At the transition-state theory with Eckart tunneling on PW6B95-D3(BJ)//ωB97X-D3(BJ) level, the TiBr3 + CH3Br abstraction channel of the gas-phase TiBr4 + CH3 reaction (remark: not checked against measurements) shows a log₁₀ of the second-order rate constant (cm³ molecule⁻¹ s⁻¹) in the infinite-pressure limit at 100 °C of -14.3, a log₁₀ of the second-order rate constant (cm³ molecule⁻¹ s⁻¹) in the infinite-pressure limit at 200 °C of -13.8, a log₁₀ of the second-order rate constant (cm³ molecule⁻¹ s⁻¹) in the infinite-pressure limit at 300 °C of -13.4 and a log₁₀ of the second-order rate constant (cm³ molecule⁻¹ s⁻¹) in the infinite-pressure limit at 400 °C of -13.1. At the PBEsol on HSE06 geometries level, the vacancy–H complex (V_{O}–H_{i}) in hafnon (HfSiO4) (charge 0, spin 1/2, about Cs symmetry, nucleus: H with 1 Si at 1.47 Å and 1 Hf at 2.33 Å, part of the defect, 2.8 Å from the atom with the most spin) (remark: this charge is never the stable one) shows an isotropic hyperfine constant a of the ¹H nucleus of -9.45 MHz, an axial component b of the ¹H hyperfine tensor (with A∥ = a + 2b) of 15.3 MHz and a Voronoi spin population of the atom of 0.200 electrons. According to B2GP-PLYP-D3(BJ)//ωB97X-D3(BJ), the gas-phase dissociative electron attachment e⁻ + AlMe2(nPr) → AlMe(nPr)⁻ + CH3 (remark: not checked against measurements) has a thermochemical reaction threshold ΔE(0 K) of 2.57 eV. At the ωB97X-D3(BJ) level, gaseous Ir(thd)(CO)⁺ (doublet, cation of: carbonyl(2,2,6,6-tetramethyl-3,5-heptanedionato)iridium) shows a Hirshfeld charge on Ir of 0.57 e, a Hirshfeld charge on the 2,2,6,6-tetramethyl-3,5-heptanedionato ligand of 0.26 e, a Hirshfeld charge of the carbonyl ligand of 0.16 e, a net Hirshfeld spin population at the Ir site of 0.98, a Hirshfeld spin population on the 2,2,6,6-tetramethyl-3,5-heptanedionato ligand of 0.01 and a Hirshfeld spin population on the carbonyl ligand of 0.00.